First-principles data

hexagonal LaCo2Cu3 (P6/mmm) by DFT (r2SCAN) => maximum local moment m_max 1.70 Bohr magnetons, spontaneous magnetization 0.00 T, unsigned degree of spin polarisation at EF 0.00 %, energy of the lowest non-ferromagnetic order relative to the ferromagnetic state -11 meV per magnetic atom
triclinic SnVO2 (P-1) by r²SCAN+U+rVV10 (remark: the magnetic order is undecided) => maximum local moment m_max 1.50 Bohr magnetons, spontaneous magnetization 0.00 T, unsigned degree of spin polarisation at EF 6 %, energy of the lowest non-ferromagnetic order relative to the ferromagnetic state -4 meV per magnetic atom
monoclinic Ti3MoN5 (C2/m) by DFT (r2SCAN) (remark: the magnetic order is undecided) => maximum local moment m_max 0.13 Bohr magnetons, spontaneous magnetization 0.02 T, unsigned degree of spin polarisation at EF 0.00 %
rhombohedral MnCo3Al3 (R-3m) by DFT (r2SCAN) (remark: the magnetic order is undecided) => maximum local moment m_max 3.53 Bohr magnetons, spontaneous magnetization 0.68 T, unsigned degree of spin polarisation at EF 34 %, energy of the lowest non-ferromagnetic order relative to the ferromagnetic state 1 meV per magnetic atom
triclinic VSiF7 (P1) by r²SCAN+U+rVV10 (remark: the magnetic order is undecided) => maximum local moment m_max 1.54 Bohr magnetons, spontaneous magnetization 0.19 T, energy of the lowest non-ferromagnetic order relative to the ferromagnetic state 0.0 meV per magnetic atom
orthorhombic Y2VTe5 (Pbam) by r²SCAN+rVV10 => maximum local moment m_max 2.01 Bohr magnetons, spontaneous magnetization 0.00 T, unsigned degree of spin polarisation at EF 0.00 %, energy of the lowest non-ferromagnetic order relative to the ferromagnetic state -16 meV per magnetic atom
HfV2O5 (R-3m) by r²SCAN+U => maximum local moment m_max 1.55 Bohr magnetons, spontaneous magnetization 0.00 T, energy of the lowest non-ferromagnetic order relative to the ferromagnetic state -6 meV per magnetic atom
tetragonal LiMnN (P4/nmm) by DFT (r2SCAN) => maximum local moment m_max 3.37 Bohr magnetons, spontaneous magnetization 0.00 T, energy of the lowest non-ferromagnetic order relative to the ferromagnetic state -732.4 meV per magnetic atom
triclinic Mn3Si6O16 (P-1) by r²SCAN+U+rVV10 => maximum local moment m_max 4.18 Bohr magnetons, spontaneous magnetization 0.00 T, energy of the lowest non-ferromagnetic order relative to the ferromagnetic state -41 meV per magnetic atom
Ni2Ge3O6(CO3)2 (C2/m) by hybrid DFT (HSE06) => maximum local moment m_max 1.70 Bohr magnetons, spontaneous magnetization 0.00 T, energy of the lowest non-ferromagnetic order relative to the ferromagnetic state -12 meV per magnetic atom
trigonal MnCr6VTe12 (P312) by DFT (r2SCAN) => maximum local moment m_max 4.23 Bohr magnetons, spontaneous magnetization 0.54 T, unsigned degree of spin polarisation at EF 68 %, energy of the lowest non-ferromagnetic order relative to the ferromagnetic state 15 meV per magnetic atom
Ni3ZrO5 (P4/mmm) by r²SCAN+U (remark: the magnetic order is undecided) => maximum local moment m_max 1.64 Bohr magnetons, spontaneous magnetization 0.00 T, unsigned degree of spin polarisation at EF 0.00 %, energy of the lowest non-ferromagnetic order relative to the ferromagnetic state -13 meV per magnetic atom
monoclinic IrN2O7 (P21) by r²SCAN+rVV10 (remark: the magnetic order is undecided) => maximum local moment m_max 0.13 Bohr magnetons, spontaneous magnetization 0.01 T, unsigned degree of spin polarisation at EF 24 %
orthorhombic Sc4As3 (Pnma) by r²SCAN+rVV10 (remark: the magnetic order is undecided) => maximum local moment m_max 0.27 Bohr magnetons, spontaneous magnetization 0.11 T, unsigned degree of spin polarisation at EF 9 %, energy of the lowest non-ferromagnetic order relative to the ferromagnetic state 0.0 meV per magnetic atom
CaVSi2O6 (C2/c) by r²SCAN+U => maximum local moment m_max 2.23 Bohr magnetons, spontaneous magnetization 0.00 T, energy of the lowest non-ferromagnetic order relative to the ferromagnetic state -71 meV per magnetic atom
orthorhombic Y2Ni2S5 (Pnma) by r²SCAN+rVV10 => maximum local moment m_max 1.32 Bohr magnetons, spontaneous magnetization 0.00 T, energy of the lowest non-ferromagnetic order relative to the ferromagnetic state -33 meV per magnetic atom
monoclinic Ni2Zr(CN2)N2 (C2/m) by r²SCAN+rVV10 (remark: the magnetic order is undecided) => maximum local moment m_max 1.22 Bohr magnetons, spontaneous magnetization 0.00 T
monoclinic CeNb2Sb4 (P21/m) by r²SCAN+rVV10 => maximum local moment m_max 0.97 Bohr magnetons, spontaneous magnetization 0.00 T, unsigned degree of spin polarisation at EF 0.00 %
triclinic Bi2FeO5 (P1) by r²SCAN+U+rVV10 (remark: the magnetic order is undecided) => maximum local moment m_max 3.78 Bohr magnetons, spontaneous magnetization 0.04 T, energy of the lowest non-ferromagnetic order relative to the ferromagnetic state -46 meV per magnetic atom
rhombohedral Fe3Co4Al (R-3m) by DFT (r2SCAN) => maximum local moment m_max 3.07 Bohr magnetons, spontaneous magnetization 1.91 T, unsigned degree of spin polarisation at EF 89 %, energy of the lowest non-ferromagnetic order relative to the ferromagnetic state 101 meV per magnetic atom
MnRh3Al4 (Im-3m) by revTPSS => maximum local moment m_max 1.49 Bohr magnetons, spontaneous magnetization 0.00 T, unsigned degree of spin polarisation at EF 0.00 %, energy of the lowest non-ferromagnetic order relative to the ferromagnetic state -25 meV per magnetic atom
monoclinic BiCuNi2O6 (Pc) by r²SCAN+U+rVV10 => maximum local moment m_max 1.65 Bohr magnetons, spontaneous magnetization 0.23 T, energy of the lowest non-ferromagnetic order relative to the ferromagnetic state -81 meV per magnetic atom
hexagonal Lu2Fe9B (P6/mmm) by DFT (r2SCAN) => maximum local moment m_max 2.70 Bohr magnetons, spontaneous magnetization 1.44 T, unsigned degree of spin polarisation at EF 40 %, energy of the lowest non-ferromagnetic order relative to the ferromagnetic state 14.4 meV per magnetic atom
Fe6AlSn (P-6m2) by DFT (r2SCAN) => maximum local moment m_max 2.71 Bohr magnetons, spontaneous magnetization 1.70 T, unsigned degree of spin polarisation at EF 26 %, energy of the lowest non-ferromagnetic order relative to the ferromagnetic state 47 meV per magnetic atom